Crystal, Space group, System, Functional, Remark, Result
Zn2SnO4, P4122, K on Sn's site, HSE06 hybrid DFT, the host's gap may be too narrow, (2-/3-) defect level above the top of the valence band 2.13 eV; (2-/3-) defect level below the bottom of the conduction band 1.18 eV
monoclinic HfO₂, -, "lithium in an interstitial position neighboring a lutetium substitutional on hafnium (Liᵢ–Lu_{Hf}), energetically preferred configuration in each charge state", DD-r²SCAN, not checked against measurements, "(+/0) defect level above the top of the valence band 0.74 eV; shift per unit pressure of the (+1/0) defect level measured from the valence band edge, E_T − E_V -4 meV/GPa; d(E_C − E_T)/dp, +1/0 level 11 meV/GPa"
zinc-blende Ge₀.₅Si₀.₅, "F4̄3m, cubic", palladium substitutional on silicon (Pd_{Si}), G0W0 from r²SCAN + r²SCAN relaxation energies, less sure for a partly filled d or f shell; not converged with the cell's size; not checked against measurements, (+/0) defect level above the top of the valence band 0.35 eV
HfZrO4, Cmmm, Y on Hf's site, DD-RSH-CAM, a lower state may be missing; the carriers may be the host's own; a charge may not be stable; this method missed its lab check, (+/0) defect level above the top of the valence band 1.02 eV
rock-salt MgO, -, "silver substitutional on magnesium (Ag_{Mg}), overall spin moment 1 μB when the defect charge is +2, 2 μB when it is +1", HSE06 hybrid DFT, -, (2+/+) defect level above the top of the valence band 0.35 eV; (2+/+) defect level below the bottom of the conduction band 6.19 eV
wurtzite ZnO, P63mc, "P on O's site, net spin 1 μB at charge +4 and 0 μB at charge +3", r2SCAN meta-GGA, it has rearranged away from the named sites; one charge is never the lowest (negative U); the same atoms are lower as another defect; an unsure charge correction; one charge would lose its carrier to a band; this method missed its lab check, (4+/3+) defect level above the top of the valence band -0.08 eV; (4+/3+) defect level below the bottom of the conduction band 1.34 eV
α-As2Te3, C2/m, "Mn on As's site, on the 4i site with 6 Te neighbours at a mean 2.88 Å", HSE06 hybrid DFT, "spin-orbit coupling matters here, and is left out; may be too deep; less sure for a partly filled d or f shell; this method missed its lab check", (0/-) defect level above the top of the valence band 0.13 eV; (0/-) defect level below the bottom of the conduction band 0.60 eV
"Fe_Mo+O_S complex, two substituents on neighbouring sites, in isolated free-standing monolayer 2H-MoS₂", -, -, rev-vdW-DF2, its spin or shape changed in this method; such values missed their lab check, (-/2-) defect level above the top of the valence band 2.27 eV; (-/2-) defect level below the bottom of the conduction band -0.54 eV; absolute (-1/-2) transition level (vacuum level = 0) -3.89 eV